## Cu2ZnSnS4 (space group I-4), neutral Zn vacancy, 32-atom cell
DFT (PBE) results
remark: doubtful: the moment doesn't fit the electron count, so bands are partly filled on this k-mesh
calculated largest gap near EF: 0.272 eV
calculated ε(lowest unoccupied) − ε(highest occupied): 0.000 eV

## CHfN2Zr2 (space group P3m1, No. 156), neutral V_Hf, 24-atom cell
r2SCAN meta-GGA results
average nearest-neighbor outward relaxation at the defect site: 0.120 Å
largest atomic shift in the host crystal: 0.150 Å

## MoTe2 (space group P21/m), sheet, 1 layer
PET-MAD-S 1.6 (machine-learned potential) results
remark: doubtful: it includes the strain energy of another functional's geometry
formation energy from the elements: -0.27 eV/atom

## L12 MnZn3 (space group Pm-3m, No. 221), neutral V_Mn, 32-atom cell
vdW-DF-C09 results
remark: not the ground state
electronic DOS in a window of about ±0.4 eV centered on the Fermi energy: 0.573 states/eV per atom
spin polarisation of the electronic states near the Fermi level: -25.00 %
net magnetic moment of the simulation cell (spin only): 17.64 Bohr magnetons
largest on-site spin moment: 3.045 Bohr magnetons

## In2SSe (space group P21/m, No. 11), nanosheet, 1 layer
PBEsol+D3 results
conduction band minimum below the vacuum level: 3.84 eV

## rhombohedral Al4C3 (space group R-3m), neutral C vacancy (6-fold site), 49-atom cell
WC results
remark: doubtful
net magnetic moment of the simulation cell (spin only): 2 Bohr magnetons

## InSb, (110) face, 11.5 Å film
MS2 results
conduction band minimum below the vacuum level: 3.99 eV
experiment: electron affinity 4.59 eV (single crystal, (110) face, photoelectric threshold minus gap)

## MoReS2Se2 (space group Cm), sheet, 2 layers
rev-vdW-DF2 results
electronic DOS in a window of about ±0.2 eV centered on the Fermi energy: 0.439 states/eV per atom

## molybdite (MoO3), nanosheet, 2 layers
optB88-vdW results
conduction band minimum below the vacuum level: 7.00 eV
experiment: MoO3 (Pnma): electron affinity 6.4 eV

## GaIn3Se4, nanosheet
AM05 results
electron effective mass: 0.17 m_e

## BCT-OZn, neutral O_i, under +3% of biaxial strain in the (001) plane, 32-atom cell, O-rich
r2SCAN+rVV10 results
E_form: 1.08 eV

## C4Si3Ti (space group P3m1, No. 156), (11-20) face, 4.7 Å film
DFT (PBE) results
average nearest-neighbor distance ⟨dNN⟩: 1.849 Å
height difference between the highest and lowest nuclei in the film: 3.386 Å
closest atom–atom distance: 1.784 Å

## D023 Al3Zr (space group I4/mmm, No. 139)
DFT (PBEsol) results
electronic DOS in a window of about ±0.4 eV centered on the Fermi energy: 0.274 states/eV per atom

## HfZr (space group P-6m2), (11-20) surface, 9.6 Å film
DFT (PBEsol) results
WF: 3.17 eV

## Ga2LiPd (space group Fm-3m, No. 225), (110) face, 6.6 Å film
rev-vdW-DF2 results
remark: doubtful: it includes the strain energy of another functional's geometry
E_surf: 0.91 J/m^2

## AuCa2N (space group P21/m, No. 11), neutral O_i, 32-atom cell, from the pure elements
DFT (PBEsol) results
remark: doubtful
E_form: -2.76 eV

## Hf3TiC2N2 (space group P4mm), neutral C-on-N antisite (next to 5 Hf and 1 Ti), 32-atom cell
DFT (PBE) results
electronic DOS in a window of about ±0.4 eV centered on the Fermi energy: 0.236 states/eV per atom

## C2GeSi (space group P4/mmm, No. 123), (110) face, 6.4 Å film
DFT (PBEsol) results
remark: doubtful: it includes the strain energy of another functional's geometry
E_surf: 1.14 J/m^2

## CSi5 (space group C2/m, No. 12)
LAK results
electronic DOS in a window of about ±0.4 eV centered on the Fermi energy: 0.055 states/eV per atom

## Ge2N2O (space group Cmc21, No. 36)
DFT (PBE) results
formation energy from the elements: -0.50 eV/atom

## CoNi3Si8 (space group Pmmm, No. 47)
LAK results
calculated bandgap energy: 0.00 eV

## BiIn (space group P4/nmm, No. 129), Sn_Bi, 12.5% Sn
DFT (PBEsol) results
lattice constant a: 4.874 Å
lattice constant c: 4.835 Å
average distance from the dopant site to its 4 nearest neighbors: 3.163 Å
change in average atomic volume: -1.697 %

## IrPdSi4Ti2 (space group Pm, No. 6), neutral Ti_Ir, 32-atom cell
r2SCAN meta-GGA results
electronic DOS in a window of about ±0.4 eV centered on the Fermi energy: 0.442 states/eV per atom

## γ-InSe (space group R3m), sheet, 2 layers
r2SCAN meta-GGA results
ionization potential (IP): 5.91 eV

## wurtzite-derived beta-CuGaO2, neutral V_O (site 1 of 2), 32-atom cell, from the pure elements
PBE+D3(BJ) results
remark: doubtful: it includes the strain energy of another functional's geometry
E_form: 2.15 eV

## As2Ga3InP2 (space group Fmm2, No. 42)
GFN1-xTB (tight binding) results
V/N: 23.6 Å³ per atom

## Mo6S8Sn (space group R-3, No. 148), Se_S (3-fold site), 12.5% Se
DFT (PBEsol) results
remark: doubtful
electronic DOS in a window of about ±0.4 eV centered on the Fermi energy: 0.473 states/eV per atom

## Bi2Ca (space group Cmcm, No. 63)
DFT-LDA results
electronic DOS in a window of about ±0.2 eV centered on the Fermi energy: 0.383 states/eV per atom

## alpha-quartz BeF2 (space group P3121, No. 152), O_F, 5.56% O
r2SCAN meta-GGA results
net magnetic moment of the simulation cell (spin only): 1 Bohr magnetons
largest on-site spin moment: 0.747 Bohr magnetons

## Al3Ru2 (space group I4/mmm, No. 139), Ga_Al (next to 6 Al and 8 Ru), 1 in 15
DFT (PBE) results
lattice constant a: 3.104 Å
lattice constant c: 14.35 Å
average distance from the dopant site to its 14 nearest neighbors: 2.817 Å
change in average atomic volume: 0.149 %

## Mg3O4Zn (space group P-43m, No. 215)
PBE0@PBE results
calculated bandgap energy: 5.05 eV

## O6SbSr2V (space group Amm2, No. 38)
DFT (PBEsol) results
calculated bandgap energy: 0.00 eV